First-principles data

crystal & space group & theory & remark & formation energy from the elements [eV atom⁻¹] \\
\hline
rhombohedral MnWF₆ & R3̄ & MS-B86bl & doubtful: it includes the strain energy of another functional's geometry & -2.2 \\
trigonal GeSi₅C₆ & P3m1 & PBEsol & - & -0.2 \\